Simulation summary

MGGAC gives a neutral N-on-C antisite (site 1 of 2) in Hf8Al2C3N3 (space group P-3m1) (48-atom cell) a density of states within about 0.4 eV of the Fermi energy of 0.257 states/eV per atom.
PBEsol+D3 gives the point defect Sb_Te (site 1 of 3) in Ga4Al4Te3Se5 (space group P3m1, no. 156) (substituted fraction x = 1/9) (remark: doubtful: it includes the strain energy of another functional's geometry) an energy of substitution of 1.18 eV.
r2SCAN+rVV10 predicts that the point defect In_Pd in BaLa2PdO5 (space group P4/mbm, no. 127) (substituted fraction x = 1/4) has a total spin moment per cell of 1 μ_B and a maximum atom-resolved spin moment of 0.671 μ_B.
HSE06 predicts that the point defect Mn_Fe (site 2 of 2) in CaFe2BiO6 (space group R3, no. 146) (dopant: Mn, 12.5%) has a total spin moment per cell of 35 μ_B and a maximum atom-resolved spin moment of 3.954 μ_B.
r2SCAN predicts that Pb5S3Te2(010) surface (space group R-3m, no. 166) (d_slab = 6.5 Å) has an E_vac − E_VBM of 4.35 eV.
PET-OMAD-S (machine-learned potential) predicts that K4Pt2Te3Se (space group Cm, no. 8) has an E_f of -0.78 eV per atom.
HSE06 gives the (311) surface of L12 MnNi3 (space group Pm-3m) (6.3 Å film) a calculated VBM–CBM gap of 0.00 eV. In experiments on bulk MnNi3 (ordered fcc, Pm-3m), the band gap is 0 eV (metallic, no gap).
HSE06 gives the point defect Cr_Sn in ordered chalcopyrite ZnSnP2 (substituted fraction x = 1/8) (remark: doubtful: it includes the strain energy of another functional's geometry) an energy of substitution of 1.19 eV.
DD-r2SCANH predicts that the point defect Pb_In in K2NaInBr4 (space group P2/m, no. 10) (substituted fraction x = 1/4) has a calculated HOMO-LUMO gap of 2.853 eV, a total spin moment per cell of 1 μ_B and a maximum atom-resolved spin moment of 0.441 μ_B.
r2SCAN+D3(BJ)-ATM gives HfVO4(010) surface (space group P2/c, no. 13) (d_slab = 10.2 Å) an E_vac − E_VBM of 5.52 eV.
PBE0-1/3 gives Sn4Hg2Se2STe3 (space group Pm, no. 6) (remark: doubtful: it includes the strain energy of another functional's geometry) a mixing energy relative to Sn4Hg2S3Te3 and Sn4Hg2Se3Te3 in the Pm structure of -2.475 meV/atom.
HSE06 predicts that AgTlI2(100) surface (space group I4/mcm, no. 140) (d_slab = 4.1 Å) has a calculated VBM–CBM gap of 2.92 eV.
BEEF-vdW predicts that the point defect v_Sb (q = 0) in MnNi5Sb (space group P4/mmm, no. 123) (cell size N_atoms = 28) has a density of states within about 0.4 eV of the Fermi energy of 1.171 states/eV per atom, a near-EF spin polarization of 4.08 %, a total spin moment per cell of 19 μ_B and a maximum atom-resolved spin moment of 3.288 μ_B.
LDA gives the (100) surface of RbCl3 (space group P-1) (11.0 Å film) (remark: doubtful: it includes the strain energy of another functional's geometry) a surface energy σ of 0.10 J/m2.
r2SCAN+rVV10 gives the point defect Sn_i (q = 0) in Cd2SnSi2O8 (space group C2/m, no. 12) (vs. pure elements, 26 atoms/cell) (remark: doubtful: it includes the strain energy of another functional's geometry) a formation energy E_f of -0.03 eV.
PBEsol gives the point defect Pb_In (site 1 of 3) in Cu4In3AlSe8 (space group P1, no. 1) (substituted fraction x = 1/6) an energy of substitution of 1.05 eV.
PBEsol gives SrZn(001) surface (space group Pnma, no. 62) (d_slab = 9.3 Å) a surface energy σ of 0.58 J/m2.
r2SCAN predicts that the point defect P_O in anti-CdI2-type Ti2O (substituted fraction x = 1/9) has an energy of substitution of 5.08 eV.
r2SCAN gives a neutral N vacancy (next to 3 Ta and 3 W) in Ta2WN3 (space group P-6m2) (24-atom cell) an average outward displacement of the defect's nearest neighbors of -0.017 Å and a largest displacement of a host atom of 0.053 Å.
PBEsol predicts that Ba2PdGa2 (space group C2/m, no. 12) has a density of states within about 0.2 eV of the Fermi energy of 0.766 states/eV per atom.
PBEsol+D3 gives C substituting for O in cubic antiperovskite Ca3GeO (space group Pm-3m) (1 in 8) (remark: doubtful: the moment doesn't fit the electron count, so bands are partly filled on this k-mesh) a total spin moment per cell of 1.246 μ_B and a maximum atom-resolved spin moment of 0.174 μ_B.
PET-OMat-S (machine-learned potential) predicts that ZrMnPt2 (space group I4/mmm, no. 139) has a bulk modulus of 128 GPa.
vdW-DF3-opt2 gives a (100) slab of BaPdGe3 (roughly 9 angstroms thick) (remark: doubtful) a density of states within about 0.2 eV of the Fermi energy of 0.401 states/eV per atom.
AM05 predicts that the point defect Ru_Rh in TaMn4Rh (space group F-43m, no. 216) (substituted fraction x = 1/4) (remark: doubtful: it includes the strain energy of another functional's geometry) has an energy of substitution of 0.16 eV.
HSE06 predicts that the point defect Te_P (site 2 of 3) in In7P3As3Sb (space group Imm2, no. 44) (substituted fraction x = 1/6) (remark: doubtful: it includes the strain energy of another functional's geometry) has an energy of substitution of 0.66 eV.
LDA gives ZrAu2(110) surface (space group I4/mmm, no. 139) (d_slab = 5.0 Å) a density of states within about 0.2 eV of the Fermi energy of 0.649 states/eV per atom.
PBEsol gives Pd7InGe2 (space group Fmmm, no. 69) a density of states within about 0.4 eV of the Fermi energy of 0.301 states/eV per atom.
HSE06 gives the point defect v_O (q = 0) (site 1 of 3) in KCrC4H4O10 (space group C2/m, no. 12) (cell size N_atoms = 40) a calculated widest DOS gap near the Fermi level EF of 4.036 eV, a calculated HOMO-LUMO gap of 4.036 eV, a total spin moment per cell of 6 μ_B and a maximum atom-resolved spin moment of 2.583 μ_B.
r2SCAN predicts that the point defect Al_In in BiInO3 (space group Pnma, no. 62) (substituted fraction x = 1/8) has a calculated widest DOS gap near the Fermi level EF of 3.176 eV and a calculated HOMO-LUMO gap of 3.176 eV.
LDA predicts that wolframite-type GaTaO4 (space group P2/c) (remark: doubtful: it includes the strain energy of another functional's geometry) has an E_f of -2.84 eV per atom.
r2SCAN gives ScNb2B4 (space group Immm) a density of states within about 0.2 eV of the Fermi energy of 0.224 states/eV per atom.
rSCAN gives the point defect Sr_Y in beta-Y2Si2O7 (substituted fraction x = 1/6) a total spin moment per cell of 1 μ_B and a maximum atom-resolved spin moment of 0.231 μ_B.